α-tin monoxide, Zr-for-Sn substitution (Zr_Sn) by DD-RSH-CAM (remark: an unsure finite-size correction; a charge may not be stable; less sure for a partly filled d or f shell; the host's gap may be too wide; this method missed its lab check) -> (2+/1+) thermodynamic transition level above the valence band edge 0.27 eV, (2+/1+) thermodynamic transition level below the conduction band edge 0.29 eV
Si_W-V_Se defect pair in a free-standing 2H-WSe₂ monolayer by dielectric-dependent range-separated hybrid r2SCAN (remark: such values missed their lab check) -> (1+/0) thermodynamic transition level above the valence band edge 0.47 eV, (1+/0) thermodynamic transition level below the conduction band edge 2.11 eV, absolute (+1/0) transition level (vacuum level = 0) -5.30 eV, (0/1-) thermodynamic transition level above the valence band edge 1.45 eV, (0/1-) thermodynamic transition level below the conduction band edge 1.12 eV, absolute (0/-1) transition level (vacuum level = 0) -4.31 eV
IGZO (P2/m), vacancy–Sn defect pair (V_Zn–Sn_In), cation-ordered model, 6-fold O-coordinated In site, mean neighbour distance 2.19 Å, spin moment 1 μB at charge 0 and 0 μB at charge -1 by HISS (remark: one charge is never the lowest (negative U); this method missed its lab check) -> (0/1-) thermodynamic transition level above the valence band edge 1.43 eV, (0/1-) thermodynamic transition level below the conduction band edge 2.61 eV
β-gallium oxide, vacancy–Be defect pair (V_O–Be_Ga), lowest-energy configuration for each charge state by r²SCAN (remark: its two charges lie on unlike sites or axes; not checked against measurements) -> (1+/1-) thermodynamic transition level above the valence band edge 2.64 eV, pressure coefficient of the energy separation from the VBM up to the (+1/-1) level 7 meV/GPa, ∂(E_CBM − ε(+1/-1))/∂P 38 meV/GPa
diamond cubic silicon (Fd3̄m), Se–B defect pair (Se_Si–B_Si), lowest-energy configuration for each charge state by DD-r2SCAN -> (1+/0) thermodynamic transition level above the valence band edge 0.77 eV, pressure coefficient of the energy separation from the VBM up to the (+1/0) level -5 meV/GPa, ∂(E_CBM − ε(+1/0))/∂P -12 meV/GPa
an extra Zn atom in amorphous GeO2, mean over cells' lowest sites by r2SCAN+rVV10 on r2SCAN geometries (remark: not checked against measurements; a learned potential made the glass) -> (2+/0) thermodynamic transition level above the valence band edge 2.20 eV
Si2N2O (Cmc21), Cu on Si's site, net spin 4 μB at charge +1 and 3 μB at charge 0 by HISS (remark: this method missed its lab check) -> (1+/0) thermodynamic transition level above the valence band edge 1.04 eV, (1+/0) thermodynamic transition level below the conduction band edge 6.39 eV
rhombohedral BaTiO3 (R3m), interstitial N by HSE (remark: a lower state may be missing; the host's gap is unsure; this method missed its lab check) -> (3+/2+) thermodynamic transition level above the valence band edge 1.58 eV, (3+/2+) thermodynamic transition level below the conduction band edge 2.58 eV, (2+/0) thermodynamic transition level above the valence band edge 2.06 eV, (2+/0) thermodynamic transition level below the conduction band edge 2.10 eV, (0/1-) thermodynamic transition level above the valence band edge 2.77 eV, (0/1-) thermodynamic transition level below the conduction band edge 1.39 eV
β-silicon nitride (P6₃/m), Ti–Si defect pair (Ti_Si–Si_N), lowest-energy configuration for each charge state by r²SCAN (remark: not checked against measurements) -> (1+/0) thermodynamic transition level above the valence band edge 2.14 eV, pressure coefficient of the energy separation from the VBM up to the (+1/0) level -80 meV/GPa, ∂(E_CBM − ε(+1/0))/∂P 94 meV/GPa
free-standing 2H-MoSe₂ monolayer with Y at the Mo site by dielectric-dependent range-separated hybrid r2SCAN (remark: a charge is only barely stable; such values missed their lab check) -> (1+/0) thermodynamic transition level above the valence band edge 0.15 eV, (1+/0) thermodynamic transition level below the conduction band edge 2.29 eV, absolute (+1/0) transition level (vacuum level = 0) -5.84 eV
YAG (Y3Al5O12) (Ia-3d), Pb on Al's site, on the 16a site with 6 O neighbours at a mean 1.92 Å by HSE (remark: spin-orbit coupling matters here, and is left out; the host's gap may be too narrow; this method missed its lab check) -> (1+/1-) thermodynamic transition level above the valence band edge 3.77 eV, (1+/1-) thermodynamic transition level below the conduction band edge 2.51 eV
cubic diamond (carbon), Be-vacancy complex (V_C–Be_C), lowest-energy configuration for each charge state by HSE -> (1-/2-) thermodynamic transition level above the valence band edge 2.72 eV, pressure coefficient of the energy separation from the VBM up to the (-1/-2) level 6 meV/GPa, ∂(E_CBM − ε(-1/-2))/∂P -1 meV/GPa